[r2SCAN+rVV10] free-standing (101) slab of nonpolar orthorhombic (Pbcn) ZrO2 with 12 cation layers, bare slab, Miller indices for a 5.0 × 5.6 × 5.2 Å cell (remark: not checked against measurements; the Pbcn crystal isn't quite a minimum; the film left that phase as it relaxed, and what it became depends on the search): excess stress per face along the cell's 5.62 Å edge (positive if tensile) = 9.99 N/m, excess stress per face perpendicular to the cell's 5.62 Å edge (positive if tensile) = 12.63 N/m, magnitude of the shear excess stress per face along the cell's 5.62 Å edge = 0.02 N/m